With DFT (PBEsol), we obtain for Pb₂MgSnS₄ [P2/m] (lattice fixed to that of Pb₂MgSnSe₄) (remark: without LO-TO splitting) a top zone-centre optical mode of 216 1/cm.
Calculations on ZnSbO₂I [P2₁/m] with AM05+U (remark: doubtful) yield an electron effective mass of 1.08 m0.
With DFT (PBEsol), we obtain for Ti₄CN₃ [Pmmm] a density of states N(E) averaged over approximately E_F ± 0.2 eV of 0.384 states/eV per atom, a polycrystalline shear modulus in the Voigt-Reuss-Hill approximation of 208.1 GPa, a Young's modulus (Voigt–Reuss–Hill average) of 504.8 GPa, a Poisson's ratio from the Hill-averaged bulk and shear moduli of 0.213, a longitudinal acoustic velocity (polycrystalline average) of 10.28 km s⁻¹ and an isotropic aggregate V_S of 6.205 km s⁻¹.
Calculations on 1T-TaTe2 [P-3m1] with vdW-DF-C09 yield a density of states N(E) averaged over approximately E_F ± 0.2 eV of 0.602 states/eV per atom and a mean carrier speed at the Fermi energy of 5.180 10⁵ m/s.